| Formula | Space group | System | Theory | Remark | Result |
|---|---|---|---|---|---|
| Ta2Nb2Ru | I4/mmm | Sc substituting for Ta, 1 in 10 | rev-vdW-DF2 | - | electronic density of states near the Fermi level (within about 0.4 eV) 0.699 states/eV per atom |
| Ni4 Pd1 Sc1 | F-43m, #216 | neutral Pd-on-Ni antisite defect, periodic cell with 24 atoms | r²SCAN | - | electronic density of states near the Fermi level (within about 0.4 eV) 1.109 states/eV per atom |
| Heusler Co2MnGa | - | Ga-site Re, 12.5% Re substitution | GGA-PBEsol | doubtful: the average over energy may be far from the value at the Fermi level itself, and can even change the other way | spin polarization ratio near the Fermi energy 56.87 % |
| Ca2MgO3 | Immm | (001) surface, 19.5 Å film | rMS-RPBEl | doubtful: it includes the strain energy of another functional's geometry | specific surface energy 1.3 J/m² |